Calculations on the (110) surface of MnPtAs (F-43m) (4.2 Å film) with PBEsol yield a DOS within ~0.2 eV of E_F of 0.699 states/eV per atom, a spin polarization near the Fermi level of 31.76 % and a maximum local spin moment of 3.841 μB.